We ran HSE on GaAl3N3P (Cm) and found that its calculated largest eigenvalue gap in the neighborhood of the Fermi level is 1.112 eV and its calculated HOMO-LUMO energy gap ΔE_HL is 1.112 eV. We ran HSEsol on Nb2VMo (110) (F-43m) (film thickness 8.9 Å) (remark: doubtful: it includes the strain energy of another functional's geometry) and found that its E_surf is 2.6 J m⁻².